Calculated properties

formula  space group  system  functional  remark  result
YCuSnS3  Ama2  Zn substituting for Cu, 1 in 6  r2SCAN  -  lattice parameter a 10.31 angstrom; length of lattice vector b 12.94 angstrom; c-axis length 4.012 angstrom; average nearest-neighbor distance at the 4-coordinate dopant site 2.350 angstrom; lattice volume change on a per-atom basis 1.077 %
triclinic silicon dioxide  #2  silicon-site lead (site 2 of 2), site fraction 1/12  PBEsol+D3(BJ)  doubtful: it includes the strain energy of another functional's geometry  substitution energy 7.3 eV
monoclinic Zn2HgMgSe4  #8  mercury-site silver, site fraction 1/4  r²SCAN+rVV10+SOC  doubtful: it includes the strain energy of another functional's geometry  substitution energy 0.9 eV
tetragonal CuPd2Ta  #139  neutral copper-on-palladium antisite defect, 32-atom cell, chemical potentials of the pure elements  r²SCAN+D3(BJ)-ATM  -  E_f 1.3 eV
Sr2H3NO6  P-62m  Ca substituting for Sr, 1 in 4  r2SCAN  -  substitution energy 0.1 eV
Fe5GaP  P4/mmm  Co substituting for Fe (12-fold site), 1 in 20  r2SCAN  -  near-Fermi-level density of states (DOS, window half-width ≈ 0.4 eV) 0.588 states/eV per atom; spin polarization near the Fermi level -18.66 %; net spin magnetic moment per cell 47.16 Bohr magnetons; maximum atom-resolved spin moment 2.691 Bohr magnetons
monoclinic Sn3Ge2  #8  -  mBEEF  -  near-Fermi-level density of states (DOS, window half-width ≈ 0.4 eV) 0.080 states/eV per atom
trigonal Fe2Te  #164  iron-site indium (10-fold site), site fraction 1/16  rVV10  -  substitution energy 1.5 eV
Be12Pd  I4/mmm  Ni substituting for Pd, 1 in 4  MACE-MPA-0 (machine-learned potential)  -  substitution energy 0.6 eV
trigonal W3NbS5Se3  #156  neutral missing tungsten atom (site 3 of 3), 36-atom host supercell  GAM  -  near-Fermi-level density of states (DOS, window half-width ≈ 0.4 eV) 0.382 states/eV per atom
(010) orthorhombic AlInSr3Si2 surface  #44  slab thickness = 9.5 Å  HSE12s  -  calculated bandgap energy 0.0 eV
TiZrHfS6  -  free-standing 2D crystal  HSE06  -  IP 6.8 eV
tetragonal Cs2SeF2Cl4  #139  neutral chlorine self-interstitial, 36-atom host supercell  TM  -  net spin magnetic moment per cell 1 Bohr magnetons; maximum atom-resolved spin moment 0.426 Bohr magnetons
MgZnSSe  Cm  Cu substituting for Zn (next to 1 S and 3 Se), 1 in 8  PET-OMat-S+D3(BJ) (machine-learned potential)  -  substitution energy 1.5 eV
VTaO4  P2/c  neutral V-on-Ta antisite, 24-atom cell, from the pure elements  HSE06  doubtful: it includes the strain energy of another functional's geometry  E_f 2.6 eV
CoCu2Al4  Cm  (010) surface, 5.5 Å film  PBEsol  -  near-Fermi-level density of states (DOS, window half-width ≈ 0.2 eV) 0.588 states/eV per atom; spin polarization near the Fermi level -13.94 %; maximum atom-resolved spin moment 0.840 Bohr magnetons
orthorhombic GaCdPd10As2  #47  -  r2SCAN  -  lattice parameter a 3.981 angstrom; length of lattice vector b 6.984 angstrom; c-axis length 7.971 angstrom
In2Ga2SSe3  P3m1  Zn substituting for In (next to 1 In and 3 S), 1 in 8  rev-vdW-DF2  doubtful: the moment doesn't fit the electron count, so bands are partly filled on this k-mesh  calculated widest gap in the density of states around E_F 0.300 eV; calculated occupied-unoccupied gap 0.000 eV
monoclinic Al2GaIn3N6  #5  -  PET-OMat-S+D3(BJ) (machine-learned potential)  -  minimum optical phonon frequency ω_min at the Γ point (imaginary modes negative) 121.3 1/cm
(101) tetragonal Bi2RhCa surface  #129  slab thickness = 8.2 Å  HSE06  -  calculated bandgap energy 0.0 eV
(100) tetragonal Ga2Ti2Hf surface  #127  slab thickness = 10.8 Å  rev-vdW-DF2  -  WF 4.1 eV
monoclinic PtPd3Ge2  #15  -  BLYP  -  near-Fermi-level density of states (DOS, window half-width ≈ 0.4 eV) 0.201 states/eV per atom
RbK2I3  P-3m1  (10-10) surface, 13.1 Å film  HSE03  -  calculated smallest valence-to-conduction band gap at the same k-point 3.317 eV
(100) orthorhombic Ti2HfC surface  #65  slab thickness = 6.9 Å  HSE06  -  calculated bandgap energy 0.0 eV